Simulation summary

Formula, System, Theory, Remark, Lower-bound estimate of the decadic logarithm of the uptake-rate ratio of oxidised Mo to SiO2 at 250 °C, Lower-bound estimate of the decadic logarithm of the uptake-rate ratio of oxidised Mo to SiO2 at 350 °C, Upper end of the estimated range of log10 of the oxidized Mo to SiO2 uptake rate ratio at 250 °C, Upper end of the estimated range of log10 of the oxidized Mo to SiO2 uptake rate ratio at 350 °C
amorphous MoO3 with 4.1 OH per nm² (a model of molybdenum's native oxide) versus amorphous SiO2 with 4.1 OH per nm², "initial uptake of tricarbonyl(trimethylenemethane)ruthenium after the inhibitor 3-hexyne (100 Pa; a full layer wherever it stays), precursor at 10 Pa", transition-state theory on r2SCAN+rVV10 (no better than guessing on published processes), "this method missed its lab check on sticking probabilities; first steps on ideal surfaces, not a film's selectivity; one patch of a glass that a learned potential made; the limits are for a further step that takes 1 s or no time; the reference surface relaxed to a lower form; the slab has a lower form; this approach missed its lab check on selectivity; uptake on oxidised Mo is rough", -11.1, -9.0, -9.6, -5.8